Computed values

- a-HfO2/ML-WSe2, added F atom (bonded to 1 Hf at 1.92 Å; 0.1 Å into the monolayer WSe2 from the interface) at a Se vacancy with added 2 F (charge -1; spin moment 1 μB; 1.3 Å into the monolayer WSe2 from the interface) in a stack: PBEsol ΔSCF on HSE06+D3(BJ) geometries (remark: atoms' shifts narrowly missed their lab check; one small model of the interface; the mean of any spin-split line) F 1s BE with respect to the VBM of monolayer WSe2 (calibrated to one measured peak) 683.42 eV
- aminated m-HfO2(001) with 3.8 bridging NH2/nm² and 3.8 bridging OH/nm², F atom (in F5W; bonded to W; accepting an H bond from N, accepting an H bond from O; one of 4 alike) of reacted WF6 (split into F5H2NW (with NH2 from the slab, on Hf and O) and F (on Hf)), coverage 0.95 × 10¹⁴ cm⁻²: PBEsol ΔSCF on r2SCAN+rVV10 geometries (remark: its lab check passed, but had no case like this; the surface is metastable, as it has a lower form; other products may be lower) F 1s BE (vs. E_vac of the adsorbate-free surface, one-point calibration to experiment) 689.74 eV
- Cl-covered Si(100)-p(2×1) with all dimers doubly occupied (one Cl per dimer Si), F atom (in F2Si; bonded to Si; one of 2 alike) of reacted SiF2 (turned into ClF2Si (with Cl from the slab, on Si)), coverage 0.85 × 10¹⁴ cm⁻²: r2SCAN ΔSCF on r2SCAN+rVV10 geometries (remark: its lab check passed, but had no case like this; other products may be lower) F 1s BE (vs. E_vac of the adsorbate-free surface, one-point calibration to experiment) 691.73 eV
- bare (0001)-oriented β-Si3N4 surface, F atom (bonded to C, and to Si of the surface) of intact adsorbed CF4, coverage 0.67 × 10¹⁴ cm⁻²: r2SCAN ΔSCF on r2SCAN+rVV10 geometries (remark: its lab check passed, but had no case like this; the surface is metastable, as it has a lower form; at best metastable, as a reacted form is lower) F 1s BE (vs. E_vac of the adsorbate-free surface, one-point calibration to experiment) 695.10 eV
- hydroxyl-covered β-Ga2O3(010) slab with 5.8 terminal and 5.8 bridging OH per nm² of surface, F atom (bonded to Mo; F-Mo 1.83 Å; one of 2 alike) of intact adsorbed MoF6, coverage 0.73 × 10¹⁴ cm⁻²: HSE06 ΔSCF on r2SCAN+rVV10 geometries (remark: its lab check passed, but had no case like this; at best metastable, as a reacted form is lower; a bond of the surface opens; less sure, as electrons probably drifted into a level that the hole pulls down) F 1s BE (vs. E_vac of the adsorbate-free surface, one-point calibration to experiment) 690.88 eV
- pristine TiN(100), F atom (bonded to C, and to Ti of the surface) of intact adsorbed CH3F, coverage 0.86 × 10¹⁴ cm⁻²: PBEsol ΔSCF on r2SCAN+rVV10 geometries (remark: its lab check passed, but had no case like this) binding energy of the F 1s photoemission line (zero at the Fermi level, calibrated using one measured line) 687.83 eV
- H_fcc/Ru(0001) at θ_H = 1, F atom (bonded to C; one of 3 alike) of intact adsorbed CF3, coverage 0.99 × 10¹⁴ cm⁻²: RPBE ΔSCF on r2SCAN+rVV10 geometries (remark: its lab check passed, but had no case like this; at best metastable, as a reacted form is lower) binding energy of the F 1s photoemission line (zero at the Fermi level, calibrated using one measured line) 685.95 eV
- adsorbate-free Cu(111), F atom (bonded to C; one of 2 alike) of intact adsorbed CF2, coverage 1.14 × 10¹⁴ cm⁻²: RPBE ΔSCF on r2SCAN+rVV10 geometries (remark: its lab check passed, but had no case like this) binding energy of the F 1s photoemission line (zero at the Fermi level, calibrated using one measured line) 685.90 eV
- Si0.5Ge0.5(100) surface with OH bound to the Si atom and H to the Ge atom of each dimer, on alternating sides of the row, F atom (bonded to Si of the surface; one of 2 alike) of reacted F2 (split into 2 × F (on Si)), coverage 0.82 × 10¹⁴ cm⁻²: PBEsol ΔSCF on r2SCAN+rVV10 geometries (remark: one random arrangement of the alloy; other products may be lower) F 1s BE (vs. E_vac of the adsorbate-free surface, one-point calibration to experiment) 690.59 eV
- bare wurtzite ZnO(10-10), F atom (in F4W; bonded to W; one of 3 alike) of the adsorbed product of the step WF5* → WF4* + F* (earlier: WF6 dissociates at its bond to F), coverage 0.75 per nm²: PBEsol ΔSCF on r2SCAN+rVV10 geometries (remark: its lab check passed, but had no case like this; the product may have lower forms; less sure, as electrons probably drifted into a level that the hole pulls down) F 1s BE (vs. E_vac of the adsorbate-free surface, one-point calibration to experiment) 690.40 eV
- bare, unpassivated (-111) surface of the monoclinic polymorph of ZrO2, F atom (bonded to C; F-C 1.31 Å; one of 2 alike) of intact adsorbed hexafluorobutadiene, coverage 0.75 × 10¹⁴ cm⁻²: HSE06 ΔSCF on r2SCAN+rVV10 geometries (remark: its lab check passed, but had no case like this; at best metastable, as a reacted form is lower) F 1s BE (vs. E_vac of the adsorbate-free surface, one-point calibration to experiment) 693.38 eV